Calculated properties

Task: estimate the r²SCAN+SOC result for In4AsBi3 (space group #160) (remark: doubtful: it includes the strain energy of another functional's geometry).
Answer: energy of formation -0.12 eV per atom